First-principles data

Calculations on CoZnGa3 (#166) with r2SCAN meta-GGA yield a modulus of rigidity of 41 GPa and a Young's modulus of 106 GPa.

With r2SCAN meta-GGA, we obtain for Ti2As (#139) a modulus of rigidity of 66 GPa and a Young's modulus of 171 GPa.

Calculations on hexagonal PtSn with r2SCAN meta-GGA yield a modulus of rigidity of 48 GPa and a Young's modulus of 130 GPa.

Calculations on ThP2 (Pnma) with r2SCAN meta-GGA yield a modulus of rigidity of 59 GPa and a Young's modulus of 149 GPa.

Calculations on TbPt2Zn (#194) with DFT (PBE) yield a modulus of rigidity of 42.5 GPa and a Young's modulus of 114 GPa.

Calculations on CsRu2As2 (I4/mmm) with r2SCAN meta-GGA yield a modulus of rigidity of 23 GPa and a Young's modulus of 59 GPa.

With r2SCAN meta-GGA, we obtain for CaAgPb (#187) a modulus of rigidity of 28 GPa and a Young's modulus of 71 GPa.

With r2SCAN meta-GGA, we obtain for YNiGe (#62) a modulus of rigidity of 63 GPa and a Young's modulus of 160 GPa.

Calculations on CaNi2Si (#194) with r2SCAN meta-GGA yield a modulus of rigidity of 43 GPa and a Young's modulus of 112 GPa.

Calculations on CaBeB (#194) with r2SCAN meta-GGA yield a modulus of rigidity of 31 GPa and a Young's modulus of 82 GPa.

With DFT (PBE), we obtain for Mg2Cu3Si (#194) a modulus of rigidity of 63.2 GPa and a Young's modulus of 157 GPa.

Calculations on SrLaBiCl2 (#156) with r2SCAN meta-GGA yield a modulus of rigidity of 21 GPa and a Young's modulus of 53 GPa.

With r2SCAN meta-GGA, we obtain for K3NaH4 (#221) a modulus of rigidity of 12.5 GPa and a Young's modulus of 30 GPa.

With DFT (PBE), we obtain for Pd5In6 (#123) a modulus of rigidity of 29 GPa and a Young's modulus of 79 GPa.

Calculations on BaPdS2 (Cmcm) with r2SCAN+rVV10 yield a modulus of rigidity of 22 GPa and a Young's modulus of 58 GPa.

With r2SCAN meta-GGA, we obtain for GdBiV2O8 (I-4) a modulus of rigidity of 55 GPa and a Young's modulus of 146 GPa.

Calculations on V2Mo3C5 (#194) with DFT (PBE) yield a modulus of rigidity of 209 GPa and a Young's modulus of 519 GPa.

With r2SCAN+rVV10, we obtain for Tl3SbS3 (#160) a modulus of rigidity of 11 GPa and a Young's modulus of 29 GPa.

Calculations on ScGeTe (#129) with r2SCAN meta-GGA yield a modulus of rigidity of 40 GPa and a Young's modulus of 100 GPa.

Calculations on TiF4 (I4/mmm) with r2SCAN+rVV10 yield a modulus of rigidity of 51.5 GPa and a Young's modulus of 121 GPa.

With r2SCAN meta-GGA, we obtain for YNiSi (#62) a modulus of rigidity of 66 GPa and a Young's modulus of 167 GPa.

With r2SCAN+rVV10, we obtain for 15R-zinc sulfide (#160) a modulus of rigidity of 35 GPa and a Young's modulus of 92 GPa. In experiments on ZnS (F-43m), the Young's modulus is 74 GPa (polycrystal, standard CVD). In experiments on ZnS (sphalerite, F-43m), the shear modulus is 31.5 GPa (298 K, isotropic average).

Calculations on La3Mg3Ag2Zn (P-62m) with DFT (PBE) yield a modulus of rigidity of 15 GPa and a Young's modulus of 41 GPa.

With r2SCAN meta-GGA, we obtain for Li2NdCd (#225) a modulus of rigidity of 11.6 GPa and a Young's modulus of 31 GPa.

Calculations on Ac4Ni3O9 (I4mm) with r2SCAN meta-GGA yield a modulus of rigidity of 61 GPa and a Young's modulus of 160 GPa.

Calculations on BaPtAs (P-6m2) with r2SCAN+rVV10 yield a modulus of rigidity of 32 GPa and a Young's modulus of 84 GPa.

Calculations on Tl2TiF6 (P-3m1) with r2SCAN+rVV10 yield a modulus of rigidity of 14 GPa and a Young's modulus of 37 GPa.

With DFT (PBE), we obtain for Re2MnB3 (#63) a modulus of rigidity of 145 GPa and a Young's modulus of 378 GPa.

With r2SCAN meta-GGA, we obtain for W2CoNiSi2 (#38) a modulus of rigidity of 170.6 GPa and a Young's modulus of 430 GPa.

With r2SCAN meta-GGA, we obtain for LiCuO2 (#12) a modulus of rigidity of 49 GPa and a Young's modulus of 124 GPa.

With r2SCAN meta-GGA, we obtain for MnGaSi (P4/nmm) a modulus of rigidity of 135.1 GPa and a Young's modulus of 325 GPa.

Calculations on BaZn(BO3)F (#174) with r2SCAN meta-GGA yield a modulus of rigidity of 32 GPa and a Young's modulus of 86 GPa.